cubic YIrZn4 (#216) by r2SCAN -> pressure derivative of the band gap 14.8 meV/GPa, theoretical band gap volume deformation potential -1.97 eV, theoretical direct band gap deformation potential ∂E_g,dir/∂ln V -1.01 eV, inverse volume compressibility 133 GPa
beta-indium monoselenide by r2SCAN+rVV10 -> pressure derivative of the band gap 0.6 meV/GPa, theoretical band gap volume deformation potential -0.02 eV, theoretical direct band gap deformation potential ∂E_g,dir/∂ln V -0.02 eV, inverse volume compressibility 26.0 GPa; vs measured: InSe (γ, R3m): bulk modulus 24 GPa (single crystal, single-crystal XRD)
C15H12O2S (P-1) by r2SCAN+rVV10 -> pressure derivative of the band gap -76.4 meV/GPa, theoretical band gap volume deformation potential 0.89 eV, theoretical direct band gap deformation potential ∂E_g,dir/∂ln V 1.10 eV, inverse volume compressibility 11.7 GPa
KNaMnO2 (Cccm) by r2SCAN+U -> pressure derivative of the band gap 62.0 meV/GPa, theoretical band gap volume deformation potential -3.39 eV, theoretical direct band gap deformation potential ∂E_g,dir/∂ln V -3.62 eV, relative change in magnetic moment per unit volumetric strain, (dM/M)/(dV/V) 0.11, inverse volume compressibility 54.7 GPa